Q: What does hybrid DFT (HSE06) give for hexagonal diamond elemental silicon (10-11) (P63/mmc) (4.4 Å thick hydrogen-passivated film)?
A: The computed smallest direct gap is 2.700 eV and the surface energy γ relative to the bulk crystal and gas-phase H2 is 0.260 J m⁻².
Measurements on bulk Si (crystalline silicon, Fd-3m) find a smallest direct gap of 3.35 eV (E0' transition).

Task: estimate the MACE-MPA-0 (machine-learned potential) result for CsVS3 (P-1) (remark: doubtful: it relaxed to a cell whose proportions differ from the given one's by over 8%).
Answer: formation energy per atom -0.99 eV per atom

Q: What does r2SCAN0 give for Sb2OSSe (C2/m)?
A: The computed bandgap is 2.37 eV.

Task: estimate the DFT (LDA) result for neutral C in an interstitial position in tetragonal Ru2CoAl3 (P4/nmm) (24-atom simulation cell).
Answer: DOS near E_F (about ±0.4 eV) 0.462 states/eV per atom

Task: estimate the HISS result for trigonal ordered Hg0.5Zn0.5S0.75Te0.25 (11-20) (P3m1) (10.1 Å slab).
Answer: electron affinity (EA) 3.95 eV

Q: What does SOGGA11 give for orthorhombic Cu4CrFeSi2Se8 (Amm2)?
A: The DOS near E_F (about ±0.4 eV) is 0.370 states/eV per atom, the DOS spin polarization near E_F is 6.60 % and the largest on-site spin moment is 3.565 μB.

Q: What does DFT (r2SCAN) give for cubic PdNiSb (F-43m)?
A: The unit cell dimension a is 5.896 angstrom, the mass per unit volume is 9.298 g cm⁻³, the average distance from each atom to its closest neighbor is 2.553 angstrom and the minimum interatomic distance is 2.553 angstrom.

Task: estimate the DFT (r2SCAN) result for Mn substituting for Si in HfNi2Si2 (I4/mmm) (1 in 10).
Answer: DOS near E_F (about ±0.4 eV) 0.575 states/eV per atom, DOS spin polarization near E_F -0.31 %, net μ_spin per cell 3.838 μB and largest on-site spin moment 3.396 μB

Task: estimate the r2SCAN0 result for monoclinic CaSnP2O8 (C2/m).
Answer: median optical transition energy E_med 15.10 eV

Task: estimate the DFT (LDA) result for monoclinic Ti3Ni2Si4 (001) (C2/m) (20.4 Å slab).
Answer: computed bandgap 0.00 eV

Task: estimate the hybrid DFT (HSE06) result for Sb incorporated on the S sublattice (next to 2 Hg and 2 Zn) in monoclinic HgZn2S3 (Cm) (1 in every 15 substituted) (remark: doubtful).
Answer: computed largest eigenvalue gap in the neighborhood of the Fermi level 0.694 eV

Q: What does DFT (r2SCAN) give for a neutral missing Mg atom (next to 3 Se and 1 Te) in trigonal ordered Mg0.25Cd0.75Se0.5Te0.5 (P3m1) (48-site supercell, all Δμ = 0 relative to the elemental phases)?
A: The E_form is 4.85 eV.